Simulation summary

Ca2CuSnGeAs (P63mc) | r2SCAN meta-GGA | rigidity modulus 41 GPa | modulus of elasticity 100 GPa
BeO (Fm-3m) | r2SCAN meta-GGA | rigidity modulus 159 GPa | modulus of elasticity 397 GPa [expt.: BeO (P63mc): Young's modulus 300 GPa (ceramic, sintered); BeO (wurtzite, P63mc): shear modulus 167 GPa]
CuNiF₈ (C2/m, monoclinic) | r2SCAN meta-GGA | rigidity modulus 13 GPa | modulus of elasticity 34 GPa
GeSi₂N₄ (Fd3̄m, cubic) | r2SCAN meta-GGA | rigidity modulus 236 GPa | modulus of elasticity 558 GPa
SrMn₂Co₂GaAl₂As (P4mm, tetragonal) | r2SCAN meta-GGA | rigidity modulus 55 GPa | modulus of elasticity 132 GPa
Mo₈O₂₁ (C2, monoclinic) | r2SCAN+U | rigidity modulus 39 GPa | modulus of elasticity 93 GPa
La₅Cr₅O₁₄ (Pmc2₁, orthorhombic) | r2SCAN+U | rigidity modulus 92 GPa | modulus of elasticity 235 GPa
MnSi₂B₂O₈ (P2₁/c, monoclinic) | r2SCAN+U | rigidity modulus 64 GPa | modulus of elasticity 164 GPa